Formula; System; Method; Remark; Result
amorphous phase of In-Ga-Zn-O with 2:1:2 cation stoichiometry; "O atom (bonded to 2 In and 1 Zn; 2.94 Å from the defect) at interstitial H (charge -1; as H on metal; nearest metals Zn at 1.7 Å, In at 1.8 Å, In at 2.4 Å, In at 3.1 Å and Zn at 3.6 Å)"; HSE06 on r2SCAN geometries; "such values missed their lab check; a learned potential made the glass; usually not the lowest form at this charge"; quadrupole coupling C_Q of ¹⁷O 5.69 MHz
cleavage of the Si–O bond by aqueous HF2⁻ in the Si(OH)2F-OSi(OH)3 cluster model of SiO2; with 3 extra explicit water molecules and 1 M etchant, via an associative route; LC-ωPBE-D3(BJ)/SMD//B3LYP-D4; "this method missed its lab check; the change with temperature is unreliable"; log10 of the Eyring rate per bond in s⁻¹ (80 °C, 1 mol/L of etchant) 4.7